Computed values

Q: What does r2SCAN give for orthorhombic ScRuIrGa in Pmmm, no. 47?
A: The E_f is -0.72 eV per atom.

Q: What does r²SCAN shifted to the HSE06 gap+SOC give for NaLi2SbBr6 in R3?
A: The n_o(589 nm) is 2.22 and the refractive index along the c axis at 589 nm is 2.18.